Calculated properties

Task: estimate the PBEsol result for trigonal NbWMn₄ (P3̄m1) (remark: without LO-TO splitting).
Answer: highest-frequency Γ mode without LO–TO splitting 320 cm^-1

Task: estimate the PET-OMat-S (machine-learned potential) result for monoclinic NbV₃O₈ (P2/m) (remark: without LO-TO splitting).
Answer: highest-frequency Γ mode without LO–TO splitting 849 cm^-1

Task: estimate the PET-OMat-S (machine-learned potential) result for tetragonal Co₃Ni₅ (P4/mmm) (remark: without LO-TO splitting).
Answer: highest-frequency Γ mode without LO–TO splitting 279 cm^-1

Q: What does PBEsol give for rhombohedral TlSiP (R3m) (remark: without LO-TO splitting)?
A: The highest-frequency Γ mode without LO–TO splitting is 456 cm^-1.

Q: What does PBEsol give for orthorhombic V₅AgC₂ (Immm) (remark: without LO-TO splitting)?
A: The highest-frequency Γ mode without LO–TO splitting is 684 cm^-1.

Task: estimate the EAM (force field) result for Au2Pb (Fd-3m) (-1.5% biaxial strain in the (001) plane, other dimensions held) (remark: without LO-TO splitting).
Answer: highest-frequency Γ mode without LO–TO splitting 141 cm^-1

Q: What does MACE-MPA-0 (machine-learned potential) give for tetragonal Ti₂Co₃Al₃ (P4mm) (remark: without LO-TO splitting)?
A: The highest-frequency Γ mode without LO–TO splitting is 350 cm^-1.

Task: estimate the SevenNet-0 (machine-learned potential) result for tetragonal Fe₂PtPdNi₄ (P4/mmm) (remark: without LO-TO splitting).
Answer: highest-frequency Γ mode without LO–TO splitting 209 cm^-1

Q: What does SevenNet-0 (machine-learned potential) give for Ta10FeCo (I4/mmm) (remark: without LO-TO splitting)?
A: The highest-frequency Γ mode without LO–TO splitting is 155 cm^-1.

Task: estimate the PBEsol result for tetragonal Mg₂TiCd (P4/mmm) (remark: without LO-TO splitting).
Answer: highest-frequency Γ mode without LO–TO splitting 296 cm^-1

Q: What does PET-OMat-S (machine-learned potential) give for rhombohedral AuInSTe (R3m) (remark: without LO-TO splitting)?
A: The highest-frequency Γ mode without LO–TO splitting is 187 cm^-1.

Q: What does PET-OMat-S (machine-learned potential) give for tetragonal Si₁₃C (I4̄m2) (remark: without LO-TO splitting)?
A: The highest-frequency Γ mode without LO–TO splitting is 569 cm^-1.

Q: What does r²SCAN give for orthorhombic CdHgSeTe (Pmm2) (remark: without LO-TO splitting)?
A: The highest-frequency Γ mode without LO–TO splitting is 169 cm^-1.

Task: estimate the PBEsol result for rhombohedral TlYbO₂ (R3̄m) (remark: without LO-TO splitting).
Answer: highest-frequency Γ mode without LO–TO splitting 485 cm^-1

Task: estimate the PET-OMat-S (machine-learned potential) result for rhombohedral FeNi₂Au (R3̄m) (remark: without LO-TO splitting).
Answer: highest-frequency Γ mode without LO–TO splitting 289 cm^-1

Q: What does r²SCAN+D4 give for triclinic C₈H₆I₄ (P1̄) (remark: without LO-TO splitting)?
A: The highest-frequency Γ mode without LO–TO splitting is 3182 cm^-1.

Q: What does PET-OMat-S (machine-learned potential) give for Gd3In5O12 (Ia-3d) (remark: without LO-TO splitting)?
A: The highest-frequency Γ mode without LO–TO splitting is 636 cm^-1.

Q: What does SevenNet-l3i5 (machine-learned potential) give for hexagonal Ti₂MoRuN₄ (P6̄m2) (remark: without LO-TO splitting)?
A: The highest-frequency Γ mode without LO–TO splitting is 576 cm^-1.

Q: What does PBEsol give for tetragonal Ca₂Cu₂ZnO₂S₂ (I4/mmm) (remark: without LO-TO splitting)?
A: The highest-frequency Γ mode without LO–TO splitting is 633 cm^-1.

Task: estimate the SevenNet-l3i5 (machine-learned potential) result for orthorhombic Fe₅PtNi₆ (Immm) (remark: without LO-TO splitting).
Answer: highest-frequency Γ mode without LO–TO splitting 268 cm^-1

Task: estimate the PBEsol result for EuPt4Ag (F-43m) (remark: not the ground state; without LO-TO splitting).
Answer: highest-frequency Γ mode without LO–TO splitting 246 cm^-1

Task: estimate the PET-MAD-S 1.6 (machine-learned potential) result for trigonal RaAs₂O₆ (P3̄1m) (remark: without LO-TO splitting).
Answer: highest-frequency Γ mode without LO–TO splitting 710 cm^-1

Task: estimate the MACE-MPA-0 (machine-learned potential) result for monoclinic Na₂Li₂HfS₂O₂ (C2/m) (remark: without LO-TO splitting).
Answer: highest-frequency Γ mode without LO–TO splitting 504 cm^-1

Task: estimate the PET-OMat-S (machine-learned potential) result for hexagonal MgZnSn (P6₃/mmc) (remark: without LO-TO splitting).
Answer: highest-frequency Γ mode without LO–TO splitting 266 cm^-1